compound & system & functional & remark & initial-state In 1s core-level binding energy shift relative to the In average in the defect-free film [eV] & In 1s BE shift (initial state only, same atom, defective minus pristine) [eV] \\
\hline
a-InGaZnO (In:Ga:Zn = 3:1:1) & In atom (bonded to 5 O; 3.98 Å from the defect) at interstitial H (charge -1; as a hydroxyl; nearest metals In at 2.4 Å, In at 2.5 Å, In at 2.9 Å, Ga at 2.9 Å and Ga at 3.3 Å) & r2SCAN & not checked against measurements; a learned potential made the glass; metals trap two of the electrons, and in HSE06 such forms are almost never as stable as charge +1; without the cell's charged background, about 0.2 eV higher per unit of positive charge; with the core hole its sign may differ & 0.11 & 0.01 \\
amorphous InGaZnO$_4$ quenched at 3 K/ps & In atom (neighbours O at 2.01, 2.02, 2.13, 2.30 and 2.46 Å; nearest metal Zn at 3.18 Å; 3.83 Å from the defect) at interstitial H (charge +1; as a hydroxyl; nearest metals Ga at 2.3 Å, Ga at 2.7 Å, In at 2.8 Å, Zn at 2.9 Å and In at 3.0 Å) & r2SCAN & not checked against measurements; a learned potential made the glass; includes a lasting rearrangement of the glass; without the cell's charged background, about 0.2 eV higher per unit of positive charge; with the core hole its sign may differ & 0.05 & 0.56 \\
amorphous In-Ga-Zn oxide (In:Ga:Zn = 1:2:1) & In atom (bonded to 5 O and 1 H; to 6 O without the defect; 2.05 Å from the defect) at an O vacancy holding one H (charge -1; as H on metal; the missing O was bonded to 2 In and 1 Ga; nearest metals Ga at 1.6 Å, In at 1.9 Å, In at 2.3 Å, In at 3.2 Å and Zn at 3.3 Å) & r2SCAN & not checked against measurements; a learned potential made the glass; metals trap two of the electrons, and in HSE06 such forms are almost never as stable as charge +1; without the cell's charged background, about 0.2 eV higher per unit of positive charge; with the core hole its sign may differ & -0.12 & 0.62 \\
amorphous InGaO_x (In/Ga = 3/1) & In atom (bonded to 5 O; to 4 O without the defect; 2.92 Å from the defect) at interstitial H (charge -1; as a hydroxyl; nearest metals In at 2.6 Å, In at 2.8 Å, In at 2.8 Å, In at 2.9 Å and Ga at 3.0 Å) & r2SCAN & not checked against measurements; a learned potential made the glass; the structure isn't a minimum in HSE06; it may ionize in a larger cell; metals trap two of the electrons, and in HSE06 such forms are almost never as stable as charge +1; includes a lasting rearrangement of the glass; without the cell's charged background, about 0.2 eV higher per unit of positive charge; with the core hole its sign may differ & 0.24 & 0.17 \\
amorphous InZnO_x (In/Zn = 1/2) & In atom (neighbours O at 2.03, 2.15, 2.23 and 2.23 Å; H at 1.79 Å; nearest metal Zn at 2.87 Å; 1.79 Å from the defect) at an O vacancy holding one H (charge -1; as H on metal; the missing O was bonded to 4 In; nearest metals In at 1.9 Å, In at 2.2 Å, In at 2.3 Å, In at 2.7 Å and Zn at 2.9 Å) & r2SCAN & not checked against measurements; a learned potential made the glass; it may ionize in a larger cell; metals trap two of the electrons, and in HSE06 such forms are almost never as stable as charge +1; without the cell's charged background, about 0.2 eV higher per unit of positive charge; with the core hole its sign may differ & 0.20 & 0.06 \\
a-InGaZnO (In:Ga:Zn = 1:1:2) & In atom (with a share of the trapped electrons; neighbours O at 2.10, 2.15, 2.19 and 2.31 Å; nearest metal In at 2.80 Å; 2.64 Å from the defect) at interstitial H (charge -1; as a hydroxyl; nearest metals Ga at 2.4 Å, In at 2.6 Å, Zn at 2.9 Å, Ga at 3.1 Å and Ga at 3.3 Å) & r2SCAN & not checked against measurements; a learned potential made the glass; metals trap two of the electrons, and in HSE06 such forms are almost never as stable as charge +1; includes a lasting rearrangement of the glass; without the cell's charged background, about 0.2 eV higher per unit of positive charge; with the core hole its sign may differ & 0.12 & 0.34 \\
a-InGaZnO (In:Ga:Zn = 4:1:1) & In atom (bonded to 4 O; 3.60 Å from the defect) at an O vacancy (charge 0; the missing O was bonded to 1 In and 2 Ga; nearest metals Ga at 1.4 Å, In at 1.9 Å, Ga at 2.0 Å, In at 3.5 Å and In at 3.6 Å) & r2SCAN & not checked against measurements; a learned potential made the glass; with the core hole its sign may differ & 0.33 & -0.06 \\
a-InGaZnO (In:Ga:Zn = 5:1:3) & In atom (bonded to 6 O; 3.65 Å from the defect) at interstitial H (charge +1; as a hydroxyl; nearest metals Zn at 2.4 Å, In at 2.7 Å, Ga at 2.8 Å, In at 2.8 Å and Zn at 3.0 Å) & r2SCAN & not checked against measurements; a learned potential made the glass; without the cell's charged background, about 0.2 eV higher per unit of positive charge; with the core hole its sign may differ & -0.35 & 0.20 \\